Relaxed structures from a DFT study of interstitial W at the Frank partial of vacancy type in Si (Fd-3m)

They can include metastable forms and reference structures, such as a clean host or a free molecule. Learned potentials proposed many of the starting structures, and made any amorphous part.

The defect in the dipole's cell (Si616W, charge -1, net moment 1 μB), relaxed in r2SCAN:
617
Lattice="21.269 -20.057 -2.2998 19.0102 20.057 1.6686 0 0 15.3992" pbc="T T T"
Si 34.032 -6.055 -0.572
Si 34.047 -3.662 -0.586
Si 36.275 -2.786 -0.602
Si 31.859 -7.063 -0.541
Si 29.537 -3.367 -0.546
Si 22.989 -13.395 -0.353
Si 23.022 -11.046 -0.362
Si 29.714 -10.612 -0.444
Si 25.249 -10.189 -0.393
Si 25.277 -7.838 -0.398
Si 20.748 -7.296 -0.359
Si 27.461 -6.873 -0.438
Si 20.743 -4.99 -0.361
Si 27.457 -4.525 -0.424
Si 22.947 -4.221 -0.371
Si 18.618 -1.134 -0.387
Si 18.432 -17.277 -0.311
Si 20.704 -16.527 -0.329
Si 20.734 -14.177 -0.328
Si 16.184 -13.312 -0.282
Si 16.203 -10.95 -0.282
Si 18.485 -10.335 -0.322
Si 18.507 -8.017 -0.335
Si 14.025 -6.87 -0.287
Si 14.044 -4.538 -0.329
Si 16.351 -4.164 -0.349
Si 22.805 -1.939 -0.318
Si 11.76 -9.696 -0.176
Si 11.734 -7.312 -0.153
Si 24.936 -1.145 -0.243
Si 24.71 1.108 -0.188
Si 7.356 -6.044 -0.073
Si 7.39 -3.63 -0.035
Si 9.661 -2.883 -0.043
Si 0.564 0.391 0.034
Si 2.812 -0.382 0.053
Si 7.308 0.436 0.137
Si 9.545 -0.35 0.244
Si 32.92 -2.88 1.34
Si 13.19 -1.365 1.267
Si 33.037 -0.446 1.251
Si 39.697 -0.379 1.322
Si 30.835 0.34 1.274
Si 37.451 0.396 1.307
Si 30.727 -6.352 1.4
Si 30.75 -3.935 1.387
Si 15.47 -1.135 1.42
Si 30.577 2.968 1.435
Si 32.865 3.669 1.39
Si 32.92 6.088 1.435
Si 26.364 -13.27 1.542
Si 26.397 -10.897 1.528
Si 28.578 -9.9 1.49
Si 28.618 -7.517 1.484
Si 24.144 -7.131 1.536
Si 24.158 -4.795 1.544
Si 26.352 -3.824 1.519
Si 19.638 -1.917 1.545
Si 15.435 1.13 1.518
Si 21.853 -17.289 1.593
Si 24.112 -16.495 1.58
Si 17.316 -14.12 1.633
Si 24.136 -14.134 1.569
Si 19.593 -13.42 1.603
Si 19.627 -11.079 1.598
Si 21.883 -10.313 1.568
Si 21.913 -7.977 1.562
Si 15.116 -7.74 1.632
Si 17.407 -7.235 1.593
Si 17.43 -4.938 1.576
Si 19.651 -4.223 1.565
Si 12.97 -3.649 1.594
Si 26.3 -1.487 1.607
Si 21.786 -1.148 1.593
Si 21.71 1.154 1.646
Si 17.543 1.951 1.584
Si 23.956 4.2 1.628
Si 26.262 4.572 1.615
Si 26.261 6.915 1.599
Si 28.534 7.431 1.558
Si 21.782 8.043 1.645
Si 28.51 9.799 1.556
Si 21.796 10.362 1.648
Si 24.076 10.989 1.616
Si 24.091 13.349 1.63
Si 12.841 -10.63 1.729
Si 15.114 -10.084 1.651
Si 28.053 0.214 1.737
Si 17.357 4.229 1.667
Si 12.767 4.421 1.734
Si 19.557 5.008 1.651
Si 19.543 7.315 1.667
Si 14.983 7.808 1.71
Si 15.016 10.168 1.719
Si 17.244 11.045 1.687
Si 17.275 13.397 1.691
Si 19.53 14.188 1.669
Si 19.558 16.538 1.68
Si 21.831 17.292 1.669
Si 8.409 -6.973 1.844
Si 10.659 -6.358 1.798
Si 10.665 -3.942 1.841
Si 23.851 1.93 1.756
Si 12.794 6.798 1.753
Si 10.558 10.592 1.775
Si 3.972 -3.549 1.918
Si 6.243 -2.801 1.908
Si 10.688 3.141 1.933
Si 6.222 3.652 1.94
Si 6.235 6.043 1.914
Si 8.412 7.044 1.88
Si 6.19 -0.39 2.037
Si 3.951 0.404 1.99
Si 3.986 2.795 1.953
Si 10.563 0.675 2.227
Si 29.807 -0.751 3.091
Si 12.609 -0.12 3.134
Si 36.282 -2.787 3.249
Si 36.336 -0.393 3.234
Si 34.11 0.406 3.203
Si 31.87 -7.077 3.319
Si 34.037 -6.055 3.28
Si 34.052 -3.66 3.266
Si 29.615 -3.192 3.307
Si 34.016 2.824 3.299
Si 36.288 3.572 3.286
Si 29.717 -10.614 3.409
Si 27.48 -6.813 3.415
Si 27.523 -4.44 3.427
Si 16.47 -1.898 3.364
Si 14.222 1.585 3.436
Si 29.618 4.031 3.386
Si 29.624 6.437 3.432
Si 31.872 7.041 3.374
Si 18.428 -17.275 3.537
Si 20.701 -16.525 3.521
Si 20.736 -14.175 3.523
Si 22.992 -13.39 3.497
Si 23.028 -11.039 3.489
Si 18.485 -10.336 3.528
Si 25.256 -10.173 3.457
Si 18.508 -8.016 3.514
Si 25.296 -7.816 3.454
Si 20.75 -7.292 3.489
Si 20.75 -4.982 3.486
Si 14.042 -4.542 3.52
Si 16.349 -4.166 3.5
Si 22.955 -4.208 3.47
Si 22.859 -1.92 3.491
Si 18.615 -1.136 3.457
Si 24.996 -1.112 3.512
Si 18.551 1.164 3.51
Si 27.327 3.683 3.541
Si 25.171 7.78 3.531
Si 25.169 10.126 3.531
Si 27.437 10.705 3.493
Si 16.183 -13.317 3.567
Si 16.202 -10.953 3.568
Si 14.024 -6.875 3.562
Si 24.954 1.15 3.632
Si 20.693 1.937 3.561
Si 13.968 3.87 3.633
Si 20.657 4.243 3.567
Si 16.158 4.822 3.603
Si 22.876 4.965 3.559
Si 16.151 7.149 3.626
Si 22.884 7.265 3.565
Si 18.378 7.998 3.597
Si 18.396 10.331 3.606
Si 20.65 11.102 3.579
Si 13.905 13.26 3.648
Si 20.677 13.441 3.588
Si 16.129 14.139 3.62
Si 22.954 14.147 3.563
Si 16.152 16.502 3.62
Si 18.409 17.301 3.609
Si 11.761 -9.704 3.671
Si 11.733 -7.318 3.696
Si 27.255 1.364 3.658
Si 11.657 7.49 3.691
Si 11.699 9.877 3.692
Si 13.875 10.885 3.652
Si 7.354 -6.04 3.782
Si 7.388 -3.627 3.818
Si 9.66 -2.882 3.809
Si 9.554 6.313 3.803
Si 2.813 -0.381 3.905
Si 0.566 0.392 3.887
Si 7.359 2.87 3.869
Si 9.54 3.886 3.852
Si 7.306 0.437 3.988
Si 9.543 -0.349 4.096
Si 30.769 0.355 5.015
Si 13.191 -1.367 5.116
Si 32.994 -0.43 5.1
Si 30.733 -6.343 5.246
Si 30.759 -3.925 5.22
Si 32.922 -2.87 5.19
Si 39.704 -0.379 5.179
Si 37.462 0.398 5.169
Si 32.883 3.659 5.248
Si 28.578 -9.892 5.337
Si 28.622 -7.505 5.329
Si 15.471 -1.136 5.268
Si 30.616 2.914 5.263
Si 32.919 6.081 5.282
Si 21.847 -17.288 5.446
Si 24.108 -16.494 5.431
Si 24.136 -14.132 5.419
Si 26.365 -13.266 5.392
Si 19.624 -11.083 5.448
Si 26.399 -10.891 5.377
Si 21.879 -10.318 5.418
Si 21.906 -7.984 5.411
Si 17.404 -7.237 5.441
Si 24.134 -7.141 5.383
Si 17.43 -4.939 5.424
Si 24.14 -4.812 5.389
Si 19.651 -4.223 5.411
Si 26.33 -3.863 5.366
Si 12.97 -3.651 5.443
Si 19.656 -1.917 5.376
Si 21.81 -1.151 5.41
Si 15.431 1.129 5.363
Si 17.537 1.95 5.426
Si 26.267 6.912 5.445
Si 28.553 7.376 5.373
Si 28.52 9.76 5.392
Si 17.313 -14.122 5.485
Si 19.591 -13.423 5.453
Si 15.111 -10.09 5.501
Si 15.113 -7.745 5.481
Si 26.117 -1.566 5.493
Si 21.748 1.149 5.467
Si 23.903 1.905 5.532
Si 17.357 4.229 5.514
Si 23.955 4.182 5.478
Si 26.254 4.577 5.457
Si 19.558 5.008 5.496
Si 19.542 7.315 5.515
Si 21.78 8.044 5.493
Si 21.795 10.363 5.497
Si 17.243 11.045 5.537
Si 24.075 10.988 5.462
Si 24.09 13.35 5.478
Si 17.274 13.397 5.541
Si 19.529 14.189 5.519
Si 19.558 16.539 5.531
Si 21.831 17.293 5.519
Si 12.837 -10.64 5.578
Si 10.66 -6.363 5.646
Si 12.767 4.42 5.585
Si 12.793 6.798 5.603
Si 14.983 7.808 5.561
Si 15.016 10.167 5.57
Si 10.565 10.584 5.629
Si 8.414 -6.989 5.688
Si 10.664 -3.945 5.69
Si 27.744 0.141 5.72
Si 8.413 7.042 5.731
Si 3.971 -3.548 5.769
Si 6.241 -2.797 5.759
Si 3.948 0.405 5.844
Si 3.985 2.796 5.806
Si 10.688 3.141 5.783
Si 6.222 3.652 5.792
Si 6.236 6.043 5.765
Si 6.188 -0.388 5.889
Si 10.566 0.676 6.076
Si 29.708 -0.671 6.845
Si 12.612 -0.121 6.983
Si 34.036 -6.048 7.129
Si 34.049 -3.652 7.118
Si 29.597 -3.146 7.114
Si 36.28 -2.786 7.102
Si 36.318 -0.392 7.082
Si 34.086 0.406 7.051
Si 36.289 3.57 7.14
Si 31.867 -7.068 7.167
Si 16.482 -1.898 7.207
Si 34.019 2.821 7.162
Si 29.625 3.983 7.237
Si 31.866 7.027 7.224
Si 22.99 -13.389 7.347
Si 23.028 -11.037 7.338
Si 29.715 -10.609 7.257
Si 25.258 -10.168 7.306
Si 25.297 -7.808 7.302
Si 20.742 -7.3 7.339
Si 27.488 -6.806 7.264
Si 20.739 -4.993 7.335
Si 27.521 -4.428 7.271
Si 16.35 -4.166 7.348
Si 22.94 -4.22 7.32
Si 18.631 -1.138 7.296
Si 18.557 1.163 7.341
Si 14.225 1.584 7.285
Si 29.622 6.403 7.273
Si 27.445 10.681 7.332
Si 18.414 -17.276 7.398
Si 20.694 -16.526 7.376
Si 20.732 -14.176 7.374
Si 16.176 -13.323 7.419
Si 16.196 -10.959 7.418
Si 18.479 -10.342 7.378
Si 18.501 -8.023 7.364
Si 14.023 -6.876 7.411
Si 14.043 -4.543 7.369
Si 22.774 -1.938 7.36
Si 24.882 -1.119 7.405
Si 20.699 1.934 7.376
Si 27.318 3.687 7.381
Si 20.653 4.241 7.413
Si 22.869 4.961 7.401
Si 22.887 7.261 7.408
Si 25.172 7.788 7.37
Si 18.378 7.997 7.446
Si 25.169 10.13 7.376
Si 20.649 11.101 7.429
Si 20.676 13.441 7.438
Si 22.952 14.147 7.411
Si 11.76 -9.709 7.52
Si 11.732 -7.321 7.545
Si 24.846 1.147 7.499
Si 13.971 3.868 7.482
Si 16.161 4.82 7.452
Si 16.152 7.148 7.476
Si 11.659 7.487 7.545
Si 11.701 9.874 7.547
Si 18.396 10.33 7.456
Si 13.877 10.885 7.503
Si 13.908 13.261 7.501
Si 16.131 14.138 7.473
Si 16.153 16.502 7.474
Si 18.409 17.301 7.461
Si 7.356 -6.043 7.624
Si 27.124 1.386 7.582
Si 7.39 -3.629 7.664
Si 9.661 -2.882 7.656
Si 0.56 0.392 7.747
Si 7.36 2.869 7.719
Si 9.542 3.885 7.703
Si 9.556 6.312 7.654
Si 2.809 -0.382 7.761
Si 7.309 0.437 7.837
Si 9.546 -0.35 7.944
Si 30.705 0.359 8.841
Si 32.945 -0.426 8.94
Si 32.905 -2.865 9.037
Si 13.201 -1.367 8.964
Si 39.682 -0.378 9.035
Si 37.427 0.395 9.03
Si 30.722 -6.323 9.086
Si 30.73 -3.89 9.052
Si 15.482 -1.136 9.114
Si 30.599 2.901 9.143
Si 32.869 3.651 9.107
Si 32.911 6.073 9.135
Si 26.365 -13.265 9.241
Si 26.398 -10.889 9.226
Si 28.578 -9.89 9.187
Si 28.62 -7.501 9.179
Si 24.13 -7.144 9.232
Si 24.131 -4.816 9.238
Si 26.32 -3.868 9.212
Si 19.628 -1.922 9.241
Si 15.441 1.129 9.209
Si 28.556 7.352 9.225
Si 28.523 9.744 9.24
Si 21.852 -17.289 9.293
Si 24.111 -16.493 9.279
Si 17.303 -14.127 9.338
Si 24.137 -14.131 9.268
Si 19.584 -13.427 9.304
Si 19.62 -11.087 9.298
Si 21.876 -10.321 9.267
Si 21.902 -7.987 9.26
Si 15.109 -7.748 9.331
Si 17.4 -7.241 9.291
Si 17.425 -4.943 9.274
Si 19.645 -4.228 9.263
Si 12.972 -3.65 9.292
Si 26.077 -1.576 9.339
Si 21.772 -1.151 9.286
Si 21.677 1.149 9.318
Si 17.55 1.948 9.268
Si 23.942 4.191 9.327
Si 26.24 4.6 9.287
Si 19.559 5.006 9.345
Si 26.259 6.929 9.286
Si 21.782 8.04 9.338
Si 21.796 10.36 9.345
Si 24.074 10.993 9.307
Si 24.09 13.352 9.326
Si 12.832 -10.644 9.428
Si 15.107 -10.094 9.351
Si 23.809 1.92 9.384
Si 17.359 4.226 9.363
Si 12.771 4.417 9.434
Si 19.544 7.313 9.362
Si 14.985 7.806 9.411
Si 15.018 10.166 9.42
Si 17.245 11.044 9.388
Si 17.275 13.397 9.393
Si 19.53 14.189 9.37
Si 19.557 16.539 9.383
Si 21.83 17.292 9.371
Si 8.414 -6.982 9.532
Si 10.661 -6.359 9.493
Si 10.666 -3.942 9.539
Si 27.689 0.135 9.546
Si 12.798 6.793 9.453
Si 10.562 10.588 9.48
Si 3.973 -3.55 9.618
Si 6.244 -2.8 9.606
Si 10.691 3.139 9.632
Si 6.223 3.653 9.64
Si 6.236 6.045 9.614
Si 8.413 7.045 9.58
Si 6.193 -0.39 9.737
Si 3.954 0.405 9.692
Si 3.987 2.796 9.653
Si 10.57 0.674 9.925
Si 29.64 -0.665 10.694
Si 12.619 -0.12 10.831
Si 36.263 -0.392 10.943
Si 34.001 0.396 10.926
Si 31.864 -7.071 11.001
Si 34.03 -6.05 10.976
Si 34.032 -3.654 10.969
Si 29.571 -3.139 10.965
Si 36.265 -2.787 10.953
Si 33.979 2.815 11.035
Si 36.263 3.564 11
Si 29.717 -10.614 11.102
Si 27.481 -6.809 11.114
Si 27.512 -4.432 11.118
Si 16.474 -1.897 11.065
Si 14.235 1.584 11.134
Si 29.621 6.381 11.137
Si 31.86 7.021 11.077
Si 18.425 -17.277 11.238
Si 20.699 -16.526 11.22
Si 20.734 -14.176 11.222
Si 22.991 -13.39 11.196
Si 23.027 -11.038 11.187
Si 18.479 -10.34 11.228
Si 25.256 -10.17 11.156
Si 18.501 -8.022 11.214
Si 25.293 -7.811 11.15
Si 20.741 -7.3 11.189
Si 20.736 -4.994 11.186
Si 14.043 -4.54 11.219
Si 16.35 -4.165 11.199
Si 22.937 -4.222 11.172
Si 22.772 -1.941 11.222
Si 18.62 -1.136 11.162
Si 18.54 1.164 11.204
Si 20.678 1.938 11.243
Si 27.3 3.729 11.205
Si 29.617 3.949 11.151
Si 25.166 7.802 11.212
Si 25.167 10.141 11.222
Si 27.443 10.691 11.171
Si 16.171 -13.319 11.272
Si 16.196 -10.956 11.27
Si 14.024 -6.873 11.261
Si 24.882 -1.119 11.269
Si 24.77 1.147 11.323
Si 27.02 1.449 11.314
Si 13.972 3.866 11.333
Si 20.652 4.245 11.267
Si 16.162 4.818 11.301
Si 22.87 4.965 11.258
Si 16.154 7.146 11.325
Si 22.884 7.266 11.261
Si 18.381 7.995 11.296
Si 18.398 10.328 11.305
Si 20.651 11.1 11.277
Si 13.906 13.263 11.349
Si 20.678 13.439 11.287
Si 16.13 14.139 11.323
Si 22.955 14.145 11.262
Si 16.148 16.503 11.327
Si 18.405 17.301 11.314
Si 11.761 -9.7 11.367
Si 11.733 -7.314 11.394
Si 11.661 7.485 11.391
Si 11.703 9.87 11.392
Si 13.876 10.886 11.351
Si 7.357 -6.044 11.474
Si 7.391 -3.63 11.514
Si 9.662 -2.883 11.507
Si 9.556 6.311 11.501
Si 2.814 -0.383 11.604
Si 0.567 0.392 11.587
Si 7.361 2.869 11.567
Si 9.543 3.885 11.55
Si 7.311 0.436 11.686
Si 9.548 -0.35 11.794
Si 13.193 -1.365 12.816
Si 32.866 -0.444 12.84
Si 30.545 0.192 12.788
Si 30.723 -6.346 12.924
Si 30.724 -3.925 12.89
Si 32.894 -2.88 12.901
Si 39.694 -0.38 12.869
Si 37.445 0.395 12.855
Si 28.578 -9.902 13.032
Si 28.618 -7.518 13.023
Si 15.473 -1.136 12.969
Si 32.841 3.657 12.993
Si 32.905 6.076 12.992
Si 21.852 -17.289 13.14
Si 24.111 -16.495 13.127
Si 24.136 -14.134 13.117
Si 26.365 -13.269 13.089
Si 19.624 -11.082 13.147
Si 26.397 -10.896 13.075
Si 21.88 -10.316 13.116
Si 21.906 -7.981 13.109
Si 17.406 -7.235 13.142
Si 24.135 -7.137 13.082
Si 17.429 -4.937 13.126
Si 24.139 -4.802 13.089
Si 19.65 -4.224 13.116
Si 26.332 -3.842 13.062
Si 12.971 -3.649 13.143
Si 19.639 -1.917 13.1
Si 15.438 1.129 13.068
Si 17.546 1.95 13.133
Si 26.243 4.638 13.114
Si 26.253 6.96 13.132
Si 28.546 7.395 13.057
Si 28.519 9.774 13.081
Si 17.312 -14.122 13.184
Si 19.59 -13.422 13.152
Si 15.114 -10.081 13.202
Si 15.115 -7.738 13.181
Si 26.107 -1.531 13.207
Si 21.787 -1.148 13.152
Si 27.681 0.259 13.203
Si 21.678 1.154 13.179
Si 23.812 1.926 13.245
Si 30.544 2.993 13.164
Si 17.357 4.228 13.216
Si 23.949 4.198 13.186
Si 19.557 5.007 13.199
Si 19.544 7.314 13.215
Si 21.782 8.044 13.191
Si 21.796 10.362 13.196
Si 17.245 11.043 13.237
Si 24.077 10.988 13.163
Si 24.092 13.349 13.179
Si 17.275 13.396 13.242
Si 19.531 14.187 13.219
Si 19.559 16.537 13.231
Si 21.832 17.291 13.22
Si 12.839 -10.621 13.279
Si 10.66 -6.36 13.345
Si 12.769 4.417 13.284
Si 12.796 6.794 13.303
Si 14.985 7.806 13.26
Si 15.017 10.166 13.269
Si 10.563 10.587 13.32
Si 8.413 -6.981 13.384
Si 10.665 -3.943 13.39
Si 8.414 7.042 13.427
Si 3.973 -3.55 13.468
Si 6.244 -2.801 13.456
Si 3.954 0.404 13.539
Si 3.988 2.796 13.502
Si 10.689 3.14 13.482
Si 6.224 3.652 13.489
Si 6.237 6.044 13.462
Si 6.192 -0.39 13.586
Si 10.566 0.675 13.775
Si 29.425 -1.056 14.348
Si 12.612 -0.119 14.683
Si 34.075 0.404 14.729
Si 36.312 -0.392 14.767
Si 36.29 3.569 14.842
Si 16.472 -1.895 14.916
Si 34.022 2.818 14.866
Si 31.869 7.051 14.93
W 29.305 1.281 15.021
Si 26.905 1.526 15.033
Si 14.227 1.585 14.987
Si 27.321 3.791 15.027
Si 29.641 4.179 14.985
Si 29.595 6.546 15.015
Si 27.441 10.693 15.027
Si 18.552 1.166 15.063
Si 20.694 1.94 15.112
Si 20.652 4.246 15.12
Si 22.867 4.97 15.11
Si 22.884 7.269 15.113
Si 25.171 7.789 15.081
Si 18.379 7.996 15.147
Si 25.169 10.132 15.082
Si 20.651 11.101 15.128
Si 20.678 13.44 15.138
Si 22.955 14.145 15.113
Si 13.97 3.868 15.184
Si 16.16 4.82 15.153
Si 16.153 7.148 15.176
Si 11.658 7.49 15.241
Si 11.698 9.878 15.242
Si 18.397 10.329 15.155
Si 13.875 10.886 15.2
Si 13.904 13.262 15.197
Si 16.129 14.138 15.171
Si 16.149 16.502 15.171
Si 18.407 17.3 15.158
Si 7.36 2.869 15.417
Si 9.542 3.886 15.401
Si 9.555 6.314 15.353
